Computed values

r2SCAN+rVV10 predicts that the band of the Si-O stretch of OH bonded to Si (mixed with the bend of OH bonded to Si; motion of the slab's own bonds; 8 modes per cell) at the reacting site before the step O-H* + HfI4 → O-HfI3* + HI on (101) surface of α-cristobalite SiO$_{2}$ with 4.9 Q³ silanols/nm² (cell area 1.6 nm²) has a mean bond distance of the stretching bonds of 1.630 angstrom, a bond-projected interatomic force constant in Cartesian coordinates of 26.4 eV/Å² and a contribution of the assigned motion to the band of 52 %.